| Compound | Symmetry | System | Functional | Result |
|---|---|---|---|---|
| Cu₂MnGaSe₄ | I4̄2m | - | r2SCAN | density of states within about 0.4 eV of the Fermi level 0.354 states/eV per atom; spin polarisation near the Fermi level 65.05 %; largest spin moment on one atom 4.121 μB |
| A15 Nb₃Te | - | Se atom occupying a Te lattice site, 25% Se doping | PBEsol | density of states within about 0.4 eV of the Fermi level 0.549 states/eV per atom |
| BaPbRhGe₂ | Fmm2 | - | revTPSS | density of states within about 0.4 eV of the Fermi level 0.426 states/eV per atom |
| Y₂IrPdC | P4/mmm | neutral missing Ir atom, supercell size: 40 atoms | HSE06 | density of states within about 0.4 eV of the Fermi level 0.318 states/eV per atom |
| Lu3Pd4 | R-3 | - | BEEF-vdW | density of states within about 0.4 eV of the Fermi level 0.487 states/eV per atom |
| AgBiF₅ | C2/c | - | r2SCAN | density of states within about 0.4 eV of the Fermi level 0.246 states/eV per atom |
| Hf₂Rh | Fd3̄m | neutral missing Rh atom, supercell size: 24 atoms | r²SCAN+SOC | density of states within about 0.4 eV of the Fermi level 0.836 states/eV per atom |
| PdCu₄Sb | F4̄3m | - | HLE17 | density of states within about 0.4 eV of the Fermi level 0.391 states/eV per atom |